First-principles data

diamond-cubic Ge [Fd-3m, no. 227], copper on a lattice site, at the measured lattice, charge -1, spin 1, about C3v symmetry, nucleus: Cu with 4 Ge at 2.31 to 2.35 Å, part of the defect and with the most spin / DD-PBE0 on HSE06 geometries (remark: transition-metal guests' couplings missed their lab check; the ground state is unsure; probably depends on the cell's size; sensitive to the k-mesh; rough, as it's sensitive to the k-mesh; the orbital term is left out, and may be large) / ⁶³Cu anisotropic hyperfine constant b (A∥ = a + 2b) -21.1 MHz
quartz (SiO2) [P3_221, no. 154], tin-copper pair (Sn_Si–Cu_i), charge +2, spin 1/2, about C1 symmetry, nucleus: Cu with 4 O at 1.87 to 2.22 Å, part of the defect and with the most spin / PBEsol on HSE06 geometries (remark: transition-metal guests' couplings missed their lab check; the orbital term is left out, and may be large) / ⁶³Cu anisotropic hyperfine constant b (A∥ = a + 2b) 210 MHz
wurtzite ZnO, copper-lithium pair (Cu_Zn–Li_i), charge +1, spin 1/2, about C1 symmetry, nucleus: Cu with 4 O at 1.87 to 2.29 Å and 1 Li at 2.41 Å, part of the defect and with the most spin / hybrid DFT (HSE06) (remark: transition-metal guests' couplings missed their lab check; the orbital term is left out, and may be large) / ⁶³Cu anisotropic hyperfine constant b (A∥ = a + 2b) -270 MHz